The reaction Si-Si + NH3 → Si-NH2 + H-Si of one molecule with one Si-Si bond in SiOₓ glass (x = 1.75, simulated as Si40O70) (reaction at one typical bond 2.31 Å long, with 3 O and 1 Si around the attacked silicon and 3 O and 1 Si around the outgoing one, whose remaining bonds lie 104°, 112° and 113° from the reacting bond) was studied in transition-state theory on r²SCAN+rVV10 (remark: not checked against measurements; the glass is a bond-switching model; other bonds change too; may be several orders of magnitude too high; includes the molecule's move from another atom, where it may react more easily; no tunnelling or back reaction), where its lg k at 25 °C (rate constant k in s⁻¹, reactant molecule already beside the bond) equals -33.2.
An F atom (bonded to Si of the surface; one of 3 alike) of reacted ClF3 (split into Cl (on Si) and 3 × F (on Si)) on Si(100)-(2×1), with one H on each dimer atom (coverage 0.85 per nm²) was studied in PBEsol ΔSCF on r²SCAN+rVV10 geometries (remark: not checked against measurements; other products may be lower), where its F 1s CLS relative to gas-phase ClF3 (F bonded to Cl, averaged over 3 atoms) equals -2.56 eV.
Within HSE06 on r²SCAN geometries, MgZnO2 (Pmc21) with 6.25% of the O sites occupied by H (2.6×10²¹ cm⁻³) (ordered alloy, periodic array of neutral dopants, site beside 2 Mg and 2 Zn, at the undoped r2SCAN lattice, site symmetry m, no spin-orbit coupling) (remark: this method missed its lab check; another form is close in energy, and other methods may prefer it) is found to have a ΔE_BM (pristine host, rigid-band model, equal electron density) of 1.617 eV, an optical effective mass of the undoped host in the rigid-band approximation at the same electron concentration of 0.575 m0 and an unscreened plasma frequency ħω_p (rigid-band model of the undoped host, same electron density) of 2.52 eV.
Within harmonic transition-state theory on RPBE//rev-vdW-DF2, the reaction CH3CH2I* → CH3CHI* + H* on Pt(111) is found to have a log10(k_f/s⁻¹) at 200 °C of 1.4, a log10(k_f/s⁻¹) at 300 °C of 3.4, a log10(k_f/s⁻¹) at 400 °C of 4.8, a log10 of the reverse rate constant in s⁻¹ at 300 °C, per site at unit coverages of 3.3 and a log10 of the reactive uptake coefficient per gas-surface collision at T = 300 °C of -11.9.
Within HSE06, a defect pair of a La-for-B substitution and a missing B atom in c-boron nitride (in the energetically most favorable arrangement on its migration route) (remark: not checked against measurements) is found to have a minimum eigenvalue of the elastic dipole tensor P(q = -3), electron chemical potential at the VBM (positive for a defect that expands the host) of 32.3 eV, a second-largest principal value of the elastic dipole tensor P_ij at q = -3 with the Fermi level at the valence band edge (positive sign for expansion) of 71.7 eV and a P_max(q = -3, E_F = E_VBM), largest eigenvalue of the elastic dipole tensor (positive = expansion) of 84.8 eV.
An O atom (bonded to 4 In; 3.94 Å from the defect) at an O vacancy holding one H (charge -1; as H on metal; the missing O was bonded to 2 In and 2 Zn; nearest metals Zn at 1.8 Å, In at 1.9 Å, In at 1.9 Å, Zn at 2.5 Å and Zn at 3.1 Å) in amorphous In-Ga-Zn-O (In:Ga:Zn = 5:1:6) was studied in r2SCAN (remark: not checked against measurements; a learned potential made the glass; the structure isn't a minimum in HSE06; metals trap two of the electrons, and in HSE06 such forms are almost never as stable as charge +1; without the cell's charged background, about 0.2 eV higher per unit of positive charge; with the core hole its sign may differ), where its initial-state O 1s core-level binding energy shift relative to the O average in the defect-free film equals 0.45 eV and its O 1s binding energy shift without final-state effects, relative to the same atom in the absence of the defect equals 0.02 eV.
the aqueous cleavage of the Ge-F bond of Ge(OH)3-F by F⁻ (extra explicit waters: 3, etchant: 1 M, mechanism: associative) was studied in DLPNO-CCSD(T)/CBS//B3LYP-D4 plus ωB97M-V/SMD solvation (remark: this method missed its lab check), where its relative Gibbs energy of the pre-reactive complex (25 °C, separated reactants as zero) equals 11.1 kJ mol⁻¹, its free energy of the Ge–F bond-forming transition state TS1 relative to the isolated reactants at 25 °C equals 25.7 kJ mol⁻¹, its ΔG of the adduct intermediate with respect to the separate reactants at 25 °C equals -8.5 kJ mol⁻¹, its G(TS2) − G(separated reactants) for the Ge–F bond-breaking step at 25 °C equals 22.2 kJ mol⁻¹ and its Gibbs free energy of the product complex relative to the separated reactants at 25 °C equals 11.9 kJ mol⁻¹.
P substituting for N at a mixed (a+c) threading dislocation in AlN (aluminium nitride) (space group #186) (slip vector 1/3⟨11-23⟩, slip plane (1-100), line sense [0001], minimum-energy core found, single defect in a cell 10.0 Å long along the line) was studied in r2SCAN, where its shortest interatomic distance from P in the bulk crystal (charge state 0) equals 2.19 Å, its Löwdin partial charge of P in the bulk for the 0 charge state equals -0.51 e and its relaxation volume in the bulk, charge state 0 equals 15.2 Å^3.
an O vacancy with 2 N in place of 2 O beside it near the interface of Al2SiO5 on GaN(0001) (0.8 Å into the amorphous Al2SiO5 from interface 1, the Ga face, (0001), of GaN against Al2SiO5) was studied in HSE06 (remark: one site in one model; involves a charge at which two N have bonded as N2 or its anion; the defect moves or rebonds away from this site), where its total spin magnetization in charge state +4 equals 0.00 μ_B.
The etch step (*NH)2(*O)SiF + HF(g) + NH3(g) → (*NH)(*O)SiF2···*NH2 + NH3(g) (HF adding across the Si-N back bond, with NH3 as the proton's relay; NH in place of two of the site's O neighbours) on α-cristobalite SiO2(101) with 4.9 single silanols per nm² (1.63 nm² cell) was studied in transition-state theory on ωB97M-V//r²SCAN+rVV10 with a CCSD(T) cluster correction (remark: r2SCAN+rVV10 missed its lab check on barriers; a higher saddle may lie on the way; the products lie above the transition state; the saddle covers only a later part of the step), where its log10 of the rate coefficient in s⁻¹ for crossing the activation barrier from the adsorbed state, 25 °C equals 2.9, its log10 of the rate coefficient in s⁻¹ for crossing the activation barrier from the adsorbed state, 250 °C equals 7.1 and its log10 of the rate coefficient in s⁻¹ for crossing the activation barrier from the adsorbed state, 600 °C equals 9.3.
Within r²SCAN molecular dynamics, the recoil ejection of Hf from the surface of a-HfO2, initially bare, with O swapped for 2 Cl at 0.8 nm⁻² (kick along the outward normal to the Hf atom, which has 5 Hf-O and 1 Hf-Cl bonds to the surface and lies 1.50 Å below the highest atom, 1.19 nm² cell at 0 K, one trajectory after a recoil of 18.69 eV, the departing fragment being the kicked atoms with any ligands that hung on them, less any that have broken away) (remark: a learned potential made the glass) is found to have a maximum restoring force on the departing fragment of 8.93 eV/Å and a Δz of the departing fragment at the maximum restoring force of 2.95 Å.
atomic Br adsorbed on Sc/Si-terminated ScSi(010) (axes c < a < b) was studied in rev-vdW-DF2, where its nearest-neighbour Br_ads–Sc_surf distance equals 2.79 Å.
Within RPBE//rev-vdW-DF2, the bond scission of adsorbed CH2CCHC that gives CHCCHC* and H* on rhodium (100) (remark: not checked against measurements) is found to have a ΔE of reaction with adsorbates at infinite separation of -0.36 eV.
Within RPBE on r²SCAN+rVV10 geometries, a shorted MIM structure with nickel-terminated NiAl(001) plates and a (001)-oriented P4mm PbZr0.5Ti0.5O3 insulator (16 cation planes thick, ending in (Zr,Ti)O2 below and PbO above, ordered alloy, CsCl-type NiAl strained to fit the film, abrupt single-domain model, polarized toward the top interface) (remark: the same calculation in HSE06 missed its lab check) is found to have an electron Schottky barrier height with polarization pointing away from the interface of 1.20 eV, a Schottky barrier for electrons Φ_Bn (P toward the contact) of 0.56 eV, a hole barrier Φ_h at the interface with negative bound polarization charge of 1.29 eV and a hole Schottky barrier height with polarization pointing toward the interface of 1.93 eV.
Na dissolved in Mo3Al (space group #223) (rich limits from the elemental reference phases or the onset of spontaneous vacancy formation, neglecting secondary compound phases) was studied in r2SCAN (remark: this method missed its lab check; this route is in doubt), where its activation energy for Mo-vacancy-mediated diffusion at equilibrium under Mo-rich conditions, referenced to the most stable site equals 6.12 eV and its equilibrium activation energy for diffusion by the Mo vacancy mechanism, relative to its most stable site (Al-rich limit) equals 5.54 eV.
The etch reaction LaF3(s) + 2 H2O(g) → LaF(OH)2(g) + 2 HF(g) of LaF3 (bulk) (space group P-3c1) was studied in HSE06-D3(BJ)//r²SCAN+rVV10 (remark: only r2SCAN+rVV10 has a lab check's verdict), where its overall reaction energy per atom removed equals 5.78 eV.